With r2SCAN ΔSCF, we obtain for Li incorporated on the Be sublattice neighboring B incorporated on the Be sublattice in alpha-BeO (charge 0, atom: B with 4 O at 1.45 to 1.53 Å, part of the defect) (remark: such values missed their lab check, which had only other elements) a B 1s BE shift referenced to the boron-on-beryllium defect with charge +1 of -0.75 eV, a B 1s initial-state CLS vs. B_Be (q = +1) of -0.77 eV and a final-state contribution to the B 1s core-level shift relative to B on the Be site in charge state +1 of 0.02 eV.